DFT results

Crystal  Symmetry  System  Method  Result
Ca2MgMoO6  P21/c  (010) surface, ending in O over O  r²SCAN  E$_{SS}$ − E$_{V}$ (filled surface states) 0.75 eV; scalar surface stress ½ Tr f (positive if tensile) -0.1 N/m
monoclinic Ba$_{2}$Mn$_{2}$As$_{2}$O  #12  (001) face, outermost layer Ba, subsurface As  r²SCAN  E$_{SS}$ − E$_{V}$ (filled surface states) 0.22 eV; scalar surface stress ½ Tr f (positive if tensile) 0.8 N/m
triclinic Mg$_{2}$B$_{2}$O$_{5}$  -  (01-1) face, outermost layer O, subsurface Mg  r²SCAN  E$_{SS}$ − E$_{V}$ (filled surface states) 0.16 eV; onset of empty surface states below the bulk CB edge 0.35 eV; scalar surface stress ½ Tr f (positive if tensile) 1.4 N/m
monoclinic La$_{2}$Si$_{2}$O$_{7}$  #12  (31-1) face, outermost layer Si, subsurface LaO  r²SCAN  E$_{SS}$ − E$_{V}$ (filled surface states) 0.63 eV; scalar surface stress ½ Tr f (positive if tensile) 2.0 N/m
orthorhombic Sr$_{2}$YGaTe$_{5}$  #36  (100) face, outermost layer Sr$_{2}$YGaTe$_{5}$, subsurface Sr$_{2}$YGaTe$_{5}$  r2SCAN+rVV10  E$_{SS}$ − E$_{V}$ (filled surface states) 0.15 eV; scalar surface stress ½ Tr f (positive if tensile) 0.2 N/m
Cu2Te2O5Cl2  P-4  (100) surface, ending in half a plane of O over Cl  r²SCAN  E$_{SS}$ − E$_{V}$ (filled surface states) 0.17 eV; onset of empty surface states below the bulk CB edge 0.34 eV; scalar surface stress ½ Tr f (positive if tensile) 0.2 N/m
orthorhombic Mg$_{2}$TaN$_{3}$  #36  (110) face, outermost layer N, subsurface MgTaN  r²SCAN  E$_{SS}$ − E$_{V}$ (filled surface states) 0.29 eV; onset of empty surface states below the bulk CB edge 1.64 eV; scalar surface stress ½ Tr f (positive if tensile) 1.1 N/m
thortveitite-type In$_{2}$Ge$_{2}$O$_{7}$  -  (111) face, outermost layer O, subsurface InO  r²SCAN  E$_{SS}$ − E$_{V}$ (filled surface states) 0.71 eV; scalar surface stress ½ Tr f (positive if tensile) 0.1 N/m
AgSn2(PO4)3  R-3c  (01-12) surface, ending in half a plane of AgO2 over PO2  r²SCAN  E$_{SS}$ − E$_{V}$ (filled surface states) 0.59 eV; onset of empty surface states below the bulk CB edge 0.47 eV; scalar surface stress ½ Tr f (positive if tensile) 1.9 N/m
cubic Ge$_{3}$Sb$_{4}$O$_{12}$  #220  (100) face, outermost layer half a layer of Ge, subsurface 2 O  r²SCAN  E$_{SS}$ − E$_{V}$ (filled surface states) 0.60 eV; onset of empty surface states below the bulk CB edge 0.76 eV; scalar surface stress ½ Tr f (positive if tensile) -0.5 N/m
orthorhombic Zn$_{2}$SiO$_{4}$  #61  (010) face, outermost layer O, subsurface Zn  r²SCAN  E$_{SS}$ − E$_{V}$ (filled surface states) 1.41 eV; scalar surface stress ½ Tr f (positive if tensile) 1.4 N/m
monoclinic Ca$_{3}$Ga$_{2}$Ge$_{4}$O$_{14}$  #5  (100) face, outermost layer O, subsurface Ca  r²SCAN  E$_{SS}$ − E$_{V}$ (filled surface states) 0.85 eV; scalar surface stress ½ Tr f (positive if tensile) 0.1 N/m
Lu2Cu2O5  Pna21  (110) surface, ending in CuO over half a plane of Lu, O and Lu  r²SCAN  E$_{SS}$ − E$_{V}$ (filled surface states) 0.58 eV; onset of empty surface states below the bulk CB edge 0.52 eV; scalar surface stress ½ Tr f (positive if tensile) 0.0 N/m
trigonal BaCu$_{2}$GeS$_{4}$  #152  (10-10) face, outermost layer S, subsurface S and BaCu  r²SCAN  E$_{SS}$ − E$_{V}$ (filled surface states) 0.18 eV; onset of empty surface states below the bulk CB edge 0.16 eV; scalar surface stress ½ Tr f (positive if tensile) 0.2 N/m
orthorhombic SrCu$_{2}$S$_{2}$  #62  (100) face, outermost layer half a layer of Sr, subsurface S  r²SCAN  E$_{SS}$ − E$_{V}$ (filled surface states) 0.49 eV; scalar surface stress ½ Tr f (positive if tensile) -0.7 N/m
monoclinic Cs(NH$_{3}$)OH  #14  (001) face, outermost layer H (out of CsH$_{2}$), subsurface H, N, half a layer of H, N, H, Cs, half a layer of H, H, CsH (out of CsH$_{2}$) and H  r2SCAN+rVV10  E$_{SS}$ − E$_{V}$ (filled surface states) 0.17 eV; scalar surface stress ½ Tr f (positive if tensile) 0.1 N/m
Li2CdSiS4  Pmn21  (120) surface, ending in Li over S, Cd, half a plane of S and S  r²SCAN  E$_{SS}$ − E$_{V}$ (filled surface states) 0.14 eV; scalar surface stress ½ Tr f (positive if tensile) 0.1 N/m
delafossite LaCuO$_{2}$  -  (11-20) face, outermost layer LaCuO$_{2}$, subsurface LaCuO$_{2}$  r²SCAN  E$_{SS}$ − E$_{V}$ (filled surface states) 0.40 eV; onset of empty surface states below the bulk CB edge 0.11 eV; scalar surface stress ½ Tr f (positive if tensile) -0.3 N/m
elpasolite Cs2NaBiF6  Fm-3m  (110) surface, ending in half a plane of F over Cs2NaBiF2  r²SCAN  E$_{SS}$ − E$_{V}$ (filled surface states) 0.39 eV; onset of empty surface states below the bulk CB edge 0.16 eV; scalar surface stress ½ Tr f (positive if tensile) -0.1 N/m
monoclinic Pd(SeO$_{3}$)$_{2}$  #14  (001) face, outermost layer half a layer of O, subsurface half a layer of O and Se  r²SCAN  E$_{SS}$ − E$_{V}$ (filled surface states) 0.51 eV; onset of empty surface states below the bulk CB edge 0.76 eV; scalar surface stress ½ Tr f (positive if tensile) 0.6 N/m
K2SrCr2O8  R-3m  (01-12) surface, ending in O over K  r²SCAN  E$_{SS}$ − E$_{V}$ (filled surface states) 0.57 eV; scalar surface stress ½ Tr f (positive if tensile) 0.7 N/m
Sr-hardystonite (Sr$_{2}$ZnSi$_{2}$O$_{7}$)  -  (100) face, outermost layer O, subsurface Sr  r²SCAN  E$_{SS}$ − E$_{V}$ (filled surface states) 0.68 eV; onset of empty surface states below the bulk CB edge 0.21 eV; scalar surface stress ½ Tr f (positive if tensile) 0.8 N/m
tetragonal Ca$_{2}$AgFeO$_{3}$Se  #129  (102) face, outermost layer half a layer of O, subsurface Fe, half a layer of O and Ca  r²SCAN  E$_{SS}$ − E$_{V}$ (filled surface states) 0.80 eV; onset of empty surface states below the bulk CB edge 0.35 eV; scalar surface stress ½ Tr f (positive if tensile) 1.4 N/m
rhombohedral CsNiF$_{3}$  #166  (01-12) face, outermost layer half a layer of F, subsurface Cs  r2SCAN+U  E$_{SS}$ − E$_{V}$ (filled surface states) 0.24 eV; onset of empty surface states below the bulk CB edge 0.51 eV; scalar surface stress ½ Tr f (positive if tensile) 0.0 N/m
RbInS2  C2/c  (111) surface, ending in In over 2 Rb  r2SCAN+rVV10  E$_{SS}$ − E$_{V}$ (filled surface states) 0.95 eV; onset of empty surface states below the bulk CB edge 0.58 eV; scalar surface stress ½ Tr f (positive if tensile) -0.1 N/m
orthorhombic CaLaCuSe$_{2}$S  #63  (001) face, outermost layer half a layer of CaCuS, subsurface Se  r²SCAN  E$_{SS}$ − E$_{V}$ (filled surface states) 0.51 eV; scalar surface stress ½ Tr f (positive if tensile) 0.0 N/m
β-zinc tetraborate (100)  -  top layer O, then B  r²SCAN  E$_{SS}$ − E$_{V}$ (filled surface states) 0.99 eV; onset of empty surface states below the bulk CB edge 0.15 eV; scalar surface stress ½ Tr f (positive if tensile) 2.6 N/m
orthorhombic KNOF$_{2}$  #62  (100) face, outermost layer 2 F, subsurface K  r²SCAN  E$_{SS}$ − E$_{V}$ (filled surface states) 0.34 eV; onset of empty surface states below the bulk CB edge 0.11 eV; scalar surface stress ½ Tr f (positive if tensile) 0.1 N/m
monoclinic SrP$_{2}$O$_{6}$  #14  (010) face, outermost layer O, subsurface PO, O, O and P  r²SCAN  E$_{SS}$ − E$_{V}$ (filled surface states) 1.72 eV; scalar surface stress ½ Tr f (positive if tensile) 0.1 N/m
ilmenite-type ZnSnO$_{3}$  #148  (10-14) face, outermost layer O, subsurface 2 O  r²SCAN  E$_{SS}$ − E$_{V}$ (filled surface states) 0.54 eV; scalar surface stress ½ Tr f (positive if tensile) 2.5 N/m
SrGeOSe2  P212121  (011) surface, ending in Sr over Se  r²SCAN  E$_{SS}$ − E$_{V}$ (filled surface states) 0.74 eV; onset of empty surface states below the bulk CB edge 0.74 eV; scalar surface stress ½ Tr f (positive if tensile) -0.3 N/m
CrF5  Pbcm  (010) surface, ending in half a plane of F over F  r2SCAN+U+rVV10  E$_{SS}$ − E$_{V}$ (filled surface states) 0.53 eV; scalar surface stress ½ Tr f (positive if tensile) 0.2 N/m